DFT results

[GGA-PBEsol] Al4Ga2Be2O11 (C2/c): volume = 8.9 Å³/atom
[r²SCAN] ordered Ba0.75Ca0.25O (Amm2), (1 0 0)-oriented surface (remark: from the mean of two faces 0.8 eV apart; the crystal distorts in a learned potential): semilocal electron affinity = 0.32 eV, semilocal ionisation energy = 3.10 eV
[HSEsol] Mg26AgSe26At (Cm): net moment = 0.00 μB/atom
[r2SCAN+rVV10] VOs2Ge (Fm-3m): volume = 13.6 Å³/atom